DFT results

Task: estimate the AM05 result for CuAgAs2N4 [I-4] (on the lattice of CuAgP2N4).
Answer: calculated smallest direct gap 0.962 eV